Calculated properties

We ran r2SCAN on the Ba_Sc + Sc_Ba antisite pair in Ba3Sc(CO3)F7 [Cmcm, #63] (charge: 0) and found that its total energy change on exchanging the positions of two nearby atoms is 2.48 eV. When the Ag_B + B_Ag antisite pair in AgBS2 [R3c, #161] (charge: 0) is calculated with r2SCAN, the total energy change on exchanging the positions of two nearby atoms is 2.55 eV.